Within optB88-vdW//rev-vdW-DF2, CFO on the (111) surface of iridium (remark: the same calculation in rev-vdW-DF2 missed its lab check) is found to have a reaction energy of formation from gaseous H<sub>2</sub>O, CH<sub>4</sub>, HF and H<sub>2</sub> of 1.40 eV.

Within HSE06, substitutional hydrogen on an oxygen site, H_O, in amorphous indium gallium zinc oxide (In:Ga:Zn = 4:2:3) (averaged over sites, E<sub>F</sub> = CBM, ½O<sub>2</sub> and ½H<sub>2</sub> references) (remark: a learned potential made the glass; not checked against measurements; some of its traps are shallow in r2SCAN, and may ionise in a larger cell) is found to have a defect formation energy E^f[X^q] for q = -1 of 4.67 eV.